orthorhombic TiSn2 in Fddd by PET-OMat-S (machine-learned potential) => volume 22.7 Å³ per atom
tetragonal C12H36Br2P4Tc in I-42m, under an applied pressure of 3 GPa by rev-vdW-DF2 => N(E) within ~0.4 eV of EF 0.062 states/eV per atom, spin polarization ratio near the Fermi energy -65.48 %, maximum local spin moment 0.767 μB